Formula	System	Functional	Remark	Nuclear quadrupole coupling constant C_Q of ⁶⁷Zn [MHz]
amorphous-phase InGaZnO4	Zn atom (bonded to 4 O; 3.40 Å from the defect) at an O vacancy holding two H (charge +2; as one H on metal and a hydroxyl; the missing O was bonded to 3 In and 1 Zn; nearest metals In at 1.8 Å, Zn at 2.0 Å, In at 2.4 Å, In at 2.6 Å and Ga at 3.5 Å)	HSE06 on r2SCAN geometries	such values missed their lab check; a learned potential made the glass; includes a lasting rearrangement of the glass	20.0